First-principles data

Task: estimate the HSE06 result for a neutral missing sulfur atom (site 1 of 5) in MgZn5S5Se (P3m1, trigonal) (36-site supercell, all Δμ = 0 relative to the elemental phases) (remark: doubtful: it includes the strain energy of another functional's geometry).
Answer: E_form 3.97 eV